Computed values

crystal	space group	functional	result
YbPtIn4	#63	r²SCAN	Fermi-level density of states g(EF) in the presence of SOC 0.83 per eV per atom
CuSnSb	#156	r²SCAN+rVV10	Fermi-level density of states g(EF) in the presence of SOC 0.39 per eV per atom
Co3Ni4Ir2	#12	r²SCAN	Fermi-level density of states g(EF) in the presence of SOC 0.77 per eV per atom; spin-orbit-corrected cohesive energy E_coh 4.99 eV/atom
Y5GeBi4	#87	r²SCAN+rVV10	Fermi-level density of states g(EF) in the presence of SOC 0.23 per eV per atom